Computed values

1. rutile titanium dioxide, pair made of aluminum on the titanium site and an oxygen vacancy defect, charge +2, spin 1/2, about C1 symmetry, nucleus: Ti with 6 O at 1.80 to 2.20 Å, 2.2 Å from the atom with the most spin: r2SCAN on HSE06 geometries (remark: in a test radical the isotropic part was over 25% off the all-electron value) ⁴⁷Ti isotropic hyperfine coupling constant 3.07 MHz, ⁴⁷Ti anisotropic hyperfine coupling b (A∥ = a + 2b) 0.22 MHz